Computed values

CuAg₄Zn₄ [I4/mmm, No. 139] was studied in LDA, where its D(E) averaged from about 0.2 eV below to about 0.2 eV above EF equals 0.270 states/eV per atom.

La3Au2 [R-3c] was studied in r2SCAN, where its volume per atom equals 30.0 Å^3/atom.

CaCuAsF [P4/nmm, No. 129] (with the lattice vectors of SrCuAsF) was studied in TM, where its calculated energy gap equals 0.00 eV.

IrRu₄Ag₃ [P3m1, No. 156] was studied in PBEsol+DMFT, where its largest lasting magnetic moment of any d shell in the paramagnetic regime equals 0.114 μ_B, its largest instantaneous d-shell magnetic moment equals 1.587 μ_B and its m*/m_band equals 1.130.